DFT results

Mo(110) (clean surface), Si atom (bonded to H and Cl, and to 3 Mo of the surface) of intact adsorbed SiH3Cl, adsorbate coverage of 0.89 per nm² / r2SCAN ΔSCF on r2SCAN+rVV10 geometries (remark: its lab check passed, but had no case like this; at best metastable, as a reacted form is lower) / Si 2p3/2 core-level binding energy relative to EF (calibrated against one experimental peak): 100.71 eV
bare Ge(100), with buckled dimers (p(2×2)), Si atom (in SiH3; bonded to 3 H, and to Ge of the surface) of reacted SiH3Cl (split into SiH3 (on Ge) and Cl (on Ge)), coverage 0.78 per nm² / r2SCAN ΔSCF on r2SCAN+rVV10 geometries (remark: its lab check passed, but had no case like this; other products may be lower) / EB(Si 2p3/2) (adsorbate-free surface E_vac = 0, calibrated to one experimental line): 104.89 eV
p(2×2) asymmetric-dimer phase of clean Si0.5Ge0.5(100), surface Si atom (bonded to Si and 2 Ge, and to As of the adsorbate; 0.7 Å below the adsorbate-free surface's top heavy atom) beside intact adsorbed AsH3, adsorbate coverage of 0.82 per nm² / r2SCAN ΔSCF on r2SCAN+rVV10 geometries (remark: its lab check passed, but had no case like this; one random arrangement of the alloy; at best metastable, as a reacted form is lower) / EB(Si 2p3/2) (adsorbate-free surface E_vac = 0, calibrated to one experimental line): 104.70 eV / ΔEB(Si 2p3/2) relative to the substrate line: 0.49 eV / Si 2p3/2 XPS shift due to initial-state effects, measured from the substrate's own peak: 0.38 eV / final-state relaxation term in BE(Si 2p3/2) − BE(substrate Si 2p3/2): 0.11 eV
hydroxyl-terminated α-Al2O3(0001) at a bridging OH coverage of 15.3 nm⁻², Si atom (in a molecule with no bond to the surface; bonded to 2 H and 2 N) of intact adsorbed SiH2(NEt2)2, adsorbate coverage of 0.73 per nm² / PBEsol ΔSCF on r2SCAN+rVV10 geometries (remark: its lab check passed, but had no case like this) / EB(Si 2p3/2) (adsorbate-free surface E_vac = 0, calibrated to one experimental line): 105.25 eV
bare GaN(10-10), Si atom (in H4Si2; bonded to 2 H and Si, and to N of the surface; one of 2 alike) of reacted Si2H6 (split into H4Si2 (on N) and 2 × H (on Ga)), coverage 1.01 per nm² / PBEsol ΔSCF on r2SCAN+rVV10 geometries (remark: its lab check passed, but had no case like this; other products may be lower) / EB(Si 2p3/2) (adsorbate-free surface E_vac = 0, calibrated to one experimental line): 106.03 eV
bare TiN(100), Si atom (in SiH3; bonded to 3 H, and to N of the surface) of the adsorbed product of the step Si2H6 → SiH3* + SiH3*, coverage 0.86 per nm² / r2SCAN ΔSCF on r2SCAN+rVV10 geometries (remark: its lab check passed, but had no case like this; the product may have lower forms) / Si 2p3/2 core-level binding energy relative to EF (calibrated against one experimental peak): 101.82 eV
clean silicon (111) surface with its 2×2 adatom–rest-atom reconstruction, surface Si atom (bonded to 4 Si, and to O of the adsorbate; 0.2 Å above the adsorbate-free surface's top heavy atom) beside intact adsorbed acetylacetone (enol), adsorbate coverage of 0.65 per nm² / r2SCAN ΔSCF on r2SCAN+rVV10 geometries (remark: the real surface's full reconstruction is left out; at best metastable, as a reacted form is lower) / EB(Si 2p3/2) (adsorbate-free surface E_vac = 0, calibrated to one experimental line): 105.05 eV / ΔEB(Si 2p3/2) relative to the substrate line: 0.97 eV / Si 2p3/2 XPS shift due to initial-state effects, measured from the substrate's own peak: 0.97 eV / final-state relaxation term in BE(Si 2p3/2) − BE(substrate Si 2p3/2): 0.00 eV
SiO2(101) (α-cristobalite, single SiOH: 4.9 nm⁻²), Si atom (in C4H12NO3Si; bonded to H, O and N, and to O of the surface) of the adsorbed product of the step O-SiH2(NHtBu)* + O3 → O-SiH(NHtBu)(OOOH)* (earlier: SiH2(NHtBu)2 binds at O-H and loses NHtBu as tBuNH2), adsorbate coverage of 0.61 per nm² / r2SCAN ΔSCF on r2SCAN+rVV10 geometries (remark: its lab check passed, but had no case like this; the product may have lower forms) / EB(Si 2p3/2) (adsorbate-free surface E_vac = 0, calibrated to one experimental line): 107.85 eV / ΔEB(Si 2p3/2) relative to the substrate line: -0.79 eV / Si 2p3/2 XPS shift due to initial-state effects, measured from the substrate's own peak: -0.61 eV / final-state relaxation term in BE(Si 2p3/2) − BE(substrate Si 2p3/2): -0.18 eV
bare NiSi(010), in the setting Pnma, whose b is the shortest axis, surface Si atom (bonded to H, 4 Ni and Si; 0.1 Å above the adsorbate-free surface's top heavy atom) beside intact adsorbed AlHMe2, coverage 0.89 per nm² / RPBE ΔSCF on r2SCAN+rVV10 geometries (remark: its lab check passed, but had no case like this; the thin slab distorts; the surface is metastable, as it has a lower form; partly dissociated, with a bond stretched by over 18%; at best metastable, as a reacted form is lower) / Si 2p3/2 core-level binding energy relative to EF (calibrated against one experimental peak): 99.54 eV / ΔEB(Si 2p3/2) relative to the substrate line: -0.13 eV
Cu(111) (clean surface), Si atom (bonded to 2 F, and to 3 Cu of the surface) of intact adsorbed SiF2, adsorbate coverage of 1.14 per nm² / r2SCAN ΔSCF on r2SCAN+rVV10 geometries (remark: its lab check passed, but had no case like this) / Si 2p3/2 core-level binding energy relative to EF (calibrated against one experimental peak): 100.87 eV
bare C54-phase TiSi2(001), surface Si atom (bonded to 2 Si and 4 Ti, and to S of the adsorbate; 0.1 Å below the adsorbate-free surface's top heavy atom) beside adsorbed atomic S, adsorbate coverage of 0.64 per nm² / RPBE ΔSCF on r2SCAN+rVV10 geometries (remark: its lab check passed, but had no case like this; the thin slab distorts; the surface is metastable, as it has a lower form) / Si 2p3/2 core-level binding energy relative to EF (calibrated against one experimental peak): 99.69 eV / ΔEB(Si 2p3/2) relative to the substrate line: 0.61 eV
bare CoSi2(111), ending in a Si-Co-Si trilayer, surface Si atom (bonded to 3 Co and 3 Si, and to B of the adsorbate; level with the adsorbate-free surface's top heavy atom) beside intact adsorbed BH3, coverage 0.91 per nm² / RPBE ΔSCF on r2SCAN+rVV10 geometries (remark: its lab check passed, but had no case like this) / Si 2p3/2 core-level binding energy relative to EF (calibrated against one experimental peak): 98.69 eV / ΔEB(Si 2p3/2) relative to the substrate line: -0.81 eV
hydroxylated hexagonal La2O3(0001) with a surface OH concentration of 10.0 × 10¹⁴ cm⁻², Si atom (in SiH3; bonded to 3 H, and to O of the surface) of the adsorbed product of the step O-H* + SiH3(NiPr2) → O-SiH3* + HNiPr2, adsorbate coverage of 0.83 per nm² / PBEsol ΔSCF on r2SCAN+rVV10 geometries (remark: its lab check passed, but had no case like this; one of several forms of this termination; the surface is metastable, as it has a lower form; the product may have lower forms; a little less sure, as it converged slowly) / EB(Si 2p3/2) (adsorbate-free surface E_vac = 0, calibrated to one experimental line): 105.02 eV
O-precovered Ru(0001) (0.25 ML, hcp sites, 2×2), Si atom (bonded to 4 I, and to O of the surface) of intact adsorbed SiI4, adsorbate coverage of 0.99 per nm² / PBEsol ΔSCF on r2SCAN+rVV10 geometries (remark: its lab check passed, but had no case like this; at best metastable, as a reacted form is lower) / Si 2p3/2 core-level binding energy relative to EF (calibrated against one experimental peak): 101.30 eV
fluorinated monoclinic HfO2(001) surface with 7.6 bridging F atoms per nm², Si atom (bonded to 4 F, and to O of the surface) of intact adsorbed SiF4, adsorbate coverage of 0.95 per nm² / PBEsol ΔSCF on r2SCAN+rVV10 geometries (remark: its lab check passed, but had no case like this; one of several forms of this termination; the surface is metastable, as it has a lower form; at best metastable, as a reacted form is lower) / EB(Si 2p3/2) (adsorbate-free surface E_vac = 0, calibrated to one experimental line): 109.45 eV